Crystal & Space group & Method & Result \\
\hline
Ba2CuInS4 & P2_1, No. 4 & r2SCAN meta-GGA & E_f -1.47 eV/atom \\
CuNiHfO4 & Pc, No. 7 & r²SCAN+U & E_f -2.21 eV/atom \\
Li2TlBi & R-3m, No. 166 & r²SCAN+rVV10 & E_f -0.38 eV/atom \\
Sr3MgTcO6 & R-3c, No. 167 & r2SCAN meta-GGA & bulk modulus B0 115 GPa \\
WRh & Pmma, No. 51 & r2SCAN meta-GGA & magnetization M 0.00 μB/atom \\
Cs5InTe4 & I222, No. 23 & HSE06 hybrid DFT & computed smallest direct band-gap energy Eg,dir 2.53 eV \\
CuCoB2O5 & C2/c, No. 15 & r²SCAN+U & magnetization M 0.00 μB/atom \\
LuCu6O8 & Pm-3, No. 200 & r²SCAN+U & volume 10.9 Å3/atom \\